{"compound": "BeNaP", "space_group": "P-6m2, hexagonal", "system": "(11-20)-oriented surface, film 14.6 angstroms in thickness", "method": "HSE12s", "conduction band minimum below the vacuum level [eV]": 3.21}
{"compound": "Al2Cs2P2S", "space_group": "C2/m, monoclinic", "system": "(010)-oriented surface, film 5.9 angstroms in thickness", "method": "DFT-HSE06", "conduction band minimum below the vacuum level [eV]": 2.01}
{"compound": "SnAu2F8", "space_group": "P-1", "system": "sheet, 2 layers", "method": "HISS", "conduction band minimum below the vacuum level [eV]": 6.89}
{"compound": "SrS3", "space_group": "Aea2, orthorhombic", "system": "(100)-oriented surface, film 6.7 angstroms in thickness", "method": "optB88-vdW", "conduction band minimum below the vacuum level [eV]": 3.98}
{"compound": "InCa4Sb", "space_group": "P4/mmm, tetragonal", "system": "(101)-oriented surface, film 8.6 angstroms in thickness", "method": "DFT-r2SCAN", "conduction band minimum below the vacuum level [eV]": 2.17}
{"compound": "Ga2PAs", "system": "(010) film, about 14 Å thick ({11-20} on the underlying hexagonal axes), with N for the outermost As", "method": "DFT-PBEsol", "conduction band minimum below the vacuum level [eV]": 4.18}
{"compound": "Na2LiCoH6", "space_group": "Fm-3m", "system": "(110) surface, 4.9 Å film", "method": "SOGGA", "conduction band minimum below the vacuum level [eV]": 1.97}
{"compound": "SnCdGe2O6", "space_group": "C2/c, monoclinic", "system": "(001)-oriented surface, film 10.5 angstroms in thickness", "method": "BLYP", "conduction band minimum below the vacuum level [eV]": 3.91}